Q: What does LAK give for Se(Sn)[0] (next to 4 S and 2 Se) in a sheet of Sn3S2Se4 (27 atoms/cell)?
A: The electron affinity is 4.8 eV.

Task: estimate the PBEsol+D3 result for a two-dimensional (2D) nanosheet of rhombohedral Bi2Se2Te [R3m] (3-layer-thick film) (remark: doubtful).
Answer: electron affinity 4.6 eV

Task: estimate the HSE06 hybrid DFT result for the (010) surface plane of orthorhombic Bi2O3 (bismuth oxide) [Pbcn] (10.4-Å-thick slab).
Answer: electron affinity 2.0 eV

Task: estimate the HISS result for a two-dimensional (2D) nanosheet of low-temperature CrI3 (1L).
Answer: electron affinity 4.6 eV

Experimentally, CeO2 (Fm-3m) has an electron affinity of 4 eV (from conduction band minimum versus vacuum).
Task: estimate the HISS result for the (110) surface plane of ceria (CeO2) [Fm-3m] (9.5-Å-thick slab).
Answer: electron affinity 2.3 eV

Task: estimate the HSE06 hybrid DFT result for the (010) surface plane of monoclinic BiSO3F [P21/m] (14.2-Å-thick slab).
Answer: electron affinity 2.8 eV

Q: What does optPBE-vdW give for the (11-20) surface plane of rhombohedral In4AlAs3Sb2 [R3m] (6.5-Å-thick slab)?
A: The electron affinity is 4.6 eV.

Q: What does HSE06 hybrid DFT give for the (110) surface plane of orthorhombic MgHN [Ama2] (3.5-Å-thick slab)?
A: The electron affinity is 2.1 eV.

Q: What does r2SCAN+D3(BJ) give for a two-dimensional (2D) nanosheet of trigonal NiSe2 (nickel selenide) [P-3m1] (1L)?
A: The electron affinity is 5.0 eV.

Q: What does DFT (PBEsol) give for the (110) surface plane of orthorhombic Ag2HgGeSe2Te2 [Fmm2] (12.3-Å-thick slab) (remark: doubtful: the cells may differ in a second way, such as a distortion that only some of them made, so their differences needn't come from the stated change)?
A: The electron affinity is 4.8 eV.

Task: estimate the HISS result for a (100) film of CuAsSe2 (about 8 Å thick (on the ordered crystal's own axes), with Sb for the outermost As).
Answer: electron affinity 4.3 eV

Task: estimate the HSEsol result for the (100) surface plane of orthorhombic Sc2Te3 (scandium telluride) [Fddd] (8.1-Å-thick slab).
Answer: electron affinity 4.2 eV

Q: What does SG4 give for a two-dimensional (2D) nanosheet of HgI2 (mercury iodide)?
A: The electron affinity is 4.3 eV.

Task: estimate the HISS+SOC result for a two-dimensional (2D) nanosheet of rhombohedral HfZr3Se8 (hafnium zirconium selenide) [R-3m] (1L).
Answer: electron affinity 5.0 eV

Q: What does rVV10 give for a two-dimensional (2D) nanosheet of orthorhombic Pd2Se3 (palladium selenide) [Cmcm] (3-layer-thick film)?
A: The electron affinity is 4.8 eV.

Q: What does HSE06 hybrid DFT give for the (110) surface plane of orthorhombic BeCdSe2 (beryllium cadmium selenide) [Pmc21] (13.5-Å-thick slab)?
A: The electron affinity is 3.5 eV.

Task: estimate the r2SCAN meta-GGA result for the (110) surface plane of tetragonal LiGaO2 (lithium gallium oxide) [I-42d] (9.5-Å-thick slab).
Answer: electron affinity 3.2 eV

Q: What does DFT (PBEsol) give for a neutral Cl vacancy (2-fold site) in a sheet of AgAuCl4 (36-atom cell) (remark: doubtful)?
A: The electron affinity is 6.2 eV.

Q: What does r2SCAN meta-GGA give for the (010) surface plane of monoclinic OsBiSe (osmium bismuth selenide) [P21/c] (6.4-Å-thick slab)?
A: The electron affinity is 4.4 eV.

Q: What does r2SCAN+D4+SOC give for the (110) surface plane of fluorite-type RaF2 (11.2-Å-thick slab)?
A: The electron affinity is 0.5 eV.

Q: What does DFT-LDA give for the (10-10) surface of SiSn [P-3m1] (11.0 Å film, hydrogen-capped)?
A: The electron affinity is 3.8 eV.

Task: estimate the MS1 result for the (11-20) surface plane of layered hexagonal MgMoN2 (7.2-Å-thick slab).
Answer: electron affinity 3.3 eV

Task: estimate the r2SCAN meta-GGA result for the (11-20) surface plane of trigonal InAl3PAs3 [P3m1] (10.1-Å-thick slab).
Answer: electron affinity 3.8 eV

Task: estimate the r2SCAN meta-GGA result for the (11-20) surface of Ge5S2Se2Te [R3m] (3.9 Å film).
Answer: electron affinity 3.9 eV